WSiC2 (#156) | DFT-PBEsol | density of states within about 0.2 eV of the Fermi energy: 0.388 states/eV per atom | Voigt–Reuss–Hill shear modulus: 79.44 GPa | Young's modulus (Voigt–Reuss–Hill average): 215.0 GPa | c11: 400.0 GPa | c12: 147.2 GPa | c13: 147.8 GPa
InAlAsN (Pmm2), +1.5% biaxial strain in the (001) plane | LAK (remark: doubtful: the k-mesh, or the interpolation on it, may be too coarse) | density of states within about 0.2 eV of the Fermi energy: 0.238 states/eV per atom